Computed values

Pt_i in amorphous HfO₂, charge state q = +2, lowest-energy site per supercell, averaged over supercells by r2SCAN (remark: this method missed its lab check; a learned potential made the glass) => distance from Pt to its nearest neighbor 1.97 Å
Pt_i in amorphous InGaZnO₄, charge state q = +3, lowest-energy site per supercell, averaged over supercells by r2SCAN (remark: this method missed its lab check; a learned potential made the glass) => distance from Pt to its nearest neighbor 1.98 Å